ordered Hf0.5Zr0.5O2 (Pc, #7), defect pair of a tungsten atom occupying a hafnium lattice site and an yttrium atom occupying a hafnium lattice site (WHf–YHf), polar orthorhombic phase, Hf and Zr in alternate (001) planes, charge 0, spin 1/2, about C1 symmetry, nucleus: Zr with 7 O at 2.03 to 2.27 Å, 3.49 Å from the atom with the most spin | HSE06 hybrid DFT (remark: hardly checked against measurements for such a metal; the isotropic part lacks core polarization) | axial hyperfine parameter b of ⁹¹Zr (defined by A∥ = a + 2b) 0.34 MHz
monoclinic ZrO2, defect pair of a nitrogen atom occupying an oxygen lattice site and a nitrogen atom occupying an oxygen lattice site (NO–NO), charge +1, spin 1/2, on the O site with 3 Zr at a mean 2.09 Å and the O site with 3 Zr at a mean 2.09 Å, about C1 symmetry, nucleus: Zr with 5 O at 2.10 to 2.19 Å and 2 N at 2.11 to 2.21 Å, 2.11 Å from the atom with the most spin | HSE06 hybrid DFT (remark: the isotropic part lacks core polarization) | axial hyperfine parameter b of ⁹¹Zr (defined by A∥ = a + 2b) -1.61 MHz